Simulation summary

1. HfSTe (P3m1, trigonal), neutral tellurium antisite on the sulfur site, 27-atom cell, from the pure elements: PBE+D3(BJ) formation energy 1.50 eV
2. ZnCr2O4 (Fd-3m), neutral O vacancy, 28-atom cell, from the pure elements: PBEsol (remark: not the ground state) formation energy 4.85 eV
3. manganite (HMnO₂), neutral vacant oxygen site (3-fold site), 32-atom cell, from the pure elements: PBEsol formation energy 4.05 eV
4. ordered Ge₀.₁Si₀.₉ (Cm, monoclinic), neutral vacant silicon site (site 2 of 9), 30-atom cell, Si-rich: PET-MAD-S 1.6 (machine-learned potential) formation energy 4.08 eV
5. Ba₃Ac (P6₃/mmc, hexagonal), neutral vacant barium site, 24-atom cell, Ba-rich: PET-OMat-S (machine-learned potential) formation energy 1.01 eV
6. InGaAlP₃ (P3m1, trigonal), neutral vacant indium site, 24-atom cell, from the pure elements: PBE (remark: doubtful: it includes the strain energy of another functional's geometry) formation energy 3.21 eV
7. GaAlSb2 (P3m1), neutral Ga-on-Al antisite (site 3 of 3), 36-atom cell, from the pure elements: PET-OMat-S+D3(BJ) (machine-learned potential) formation energy -0.06 eV
8. In₄Ga₃As₇ (Cm, monoclinic), neutral vacant arsenic site (site 4 of 7), 42-atom cell, from the pure elements: r2SCAN+rVV10 (remark: doubtful: it includes the strain energy of another functional's geometry) formation energy 3.16 eV
9. RbZn₄As₃ (P4/mmm, tetragonal), neutral vacant rubidium site, 32-atom cell, from the pure elements: revTPSS (remark: doubtful: it includes the strain energy of another functional's geometry) formation energy 1.99 eV
10. HfNbSnS₆ (P3m1, trigonal), neutral vacant hafnium site, 36-atom cell, from the pure elements: optB88-vdW (remark: doubtful: it includes the strain energy of another functional's geometry) formation energy 8.76 eV
11. rhombohedral Al4C3 (R-3m), neutral C vacancy (5-fold site), 28-atom cell, C-rich: r2SCAN+D4 (remark: doubtful: it includes the strain energy of another functional's geometry) formation energy 3.79 eV
12. MoSSe (P3m1), neutral Se vacancy (site 4 of 4), 36-atom cell, from the pure elements: PW91 (remark: doubtful: it includes the strain energy of another functional's geometry) formation energy 2.22 eV
13. beta-Si₃N₄ (P6₃/m, hexagonal), neutral native nitrogen interstitial, 28-atom cell, N-rich: SevenNet-l3i5 (machine-learned potential) formation energy 4.59 eV
14. ZrTiN (Cmmm, orthorhombic), neutral vacant titanium site, 24-atom cell, from the pure elements: r2SCAN (remark: doubtful: it includes the strain energy of another functional's geometry) formation energy 3.28 eV
15. In₃GaAl₂N₆ (P3m1, trigonal), neutral vacant nitrogen site (site 2 of 6), 36-atom cell, from the pure elements: LDA (remark: doubtful: it includes the strain energy of another functional's geometry) formation energy 4.11 eV
16. α-LiH₂N (I4̄, tetragonal), neutral vacant hydrogen site (site 1 of 2), 32-atom cell, from the pure elements: PBEsol formation energy 2.59 eV
17. Li₄Co₃OF₈ (Cm, monoclinic), neutral vacant cobalt site (site 1 of 3), 48-atom cell, from the pure elements: r2SCAN (remark: doubtful: it includes the strain energy of another functional's geometry) formation energy 1.49 eV
18. Ga₃AsSb₂ (P3m1, trigonal), neutral vacant antimony site (site 1 of 2), 24-atom cell, from the pure elements: PET-OMat-S (machine-learned potential) formation energy 2.43 eV
19. Mn₃PtNi₂Sb₃ (P3m1, trigonal), neutral vacant antimony site (next to 6 Mn, 1 Ni and 3 Pt), 36-atom cell, from the pure elements: PBEsol formation energy 3.51 eV
20. GeSb2Se4 (R-3m), neutral Sb interstitial, 28-atom cell, from the pure elements: r2SCAN (remark: doubtful: it includes the strain energy of another functional's geometry) formation energy 2.20 eV
21. Ca₃LaSi₈ (P4̄m2, tetragonal), neutral vacant silicon site (site 1 of 4), 24-atom cell, from the pure elements: PBE formation energy 0.64 eV
22. ordered In₀.₅AlGa₀.₅O₃ (R3, rhombohedral), neutral vacant indium site, 40-atom cell, from the pure elements: r2SCAN formation energy 8.41 eV
23. InGaO₃ (R3̄, rhombohedral), neutral vacant oxygen site, 40-atom cell, from the pure elements: SevenNet-l3i5 (machine-learned potential) formation energy 3.91 eV
24. ordered Cd₀.₂₅Mg₀.₂₅Zn₀.₅S (P3m1, trigonal), neutral magnesium antisite on the sulfur site (next to 1 Mg and 3 Zn), 32-atom cell, from the pure elements: MACE-MPA-0 (machine-learned potential) formation energy 3.81 eV